Simulation summary

r2SCAN+rVV10 predicts that the Al_Cr defect in Cr1 O2 Sn1 (P6₃/mmc) (site fraction 1/8) has a substitution energy of -1.88 eV.